Computed values

formula	system	method	result
bare RuAl(110) surface	recoil ejection of Al from the surface, kick along the outward normal to the Al atom, which has 6 Al-Ru and 4 Al-Al bonds to the surface and lies 0.01 Å below the highest atom, 1.00 nm² cell at 0 K, one trajectory after a recoil of 7.821 eV	r2SCAN molecular dynamics	local magnetic moment in the atomic spheres of the Al at 67.28 fs 0.00 Bohr magnetons; local magnetic moment in the atomic spheres of the Al at 80.96 fs 0.00 Bohr magnetons; local magnetic moment in the atomic spheres of the Al at 100.01 fs 0.00 Bohr magnetons
bare NiAl(110) surface	recoil ejection of Al from the surface, kick along the outward normal to the Al atom, which has 6 Al-Ni and 4 Al-Al bonds to the surface and is outermost, 0.92 nm² cell at 0 K, one trajectory after a recoil of 6.623 eV	r2SCAN molecular dynamics	local magnetic moment in the atomic spheres of the Al at 72.89 fs 0.00 Bohr magnetons; local magnetic moment in the atomic spheres of the Al at 87.97 fs 0.00 Bohr magnetons